Computed values

According to DD-r2SCANH with spin-orbit coupling, KVO2(TeO3) (space group #33) has a smallest vertical gap relative to the band gap Eg, both from DD-r2SCANH of 0.05 eV.
According to DD-r2SCANH with spin-orbit coupling, SrYSi4N7 (space group #186) has a smallest vertical gap relative to the band gap Eg, both from DD-r2SCANH of 0.16 eV.
According to DD-r2SCANH with spin-orbit coupling, BiICl2 (space group #12) has a smallest vertical gap relative to the band gap Eg, both from DD-r2SCANH of 0.08 eV.
At the DD-r2SCANH with spin-orbit coupling level, spinel Na2WO4 shows a smallest vertical gap relative to the band gap Eg, both from DD-r2SCANH of 0.00 eV.
According to DD-r2SCANH with spin-orbit coupling, CsScCl2F2 (space group P4/mmm) has a smallest vertical gap relative to the band gap Eg, both from DD-r2SCANH of 0.00 eV.
At the DD-r2SCANH with spin-orbit coupling level, Na3AgO2 (space group #72) shows a smallest vertical gap relative to the band gap Eg, both from DD-r2SCANH of 0.21 eV.
According to DD-r2SCANH with spin-orbit coupling, RbLuW2O8 (space group #164) has a smallest vertical gap relative to the band gap Eg, both from DD-r2SCANH of 0.09 eV.
According to DD-r2SCANH with spin-orbit coupling, Sr2AlNbO6 (space group #164) has a smallest vertical gap relative to the band gap Eg, both from DD-r2SCANH of 0.00 eV.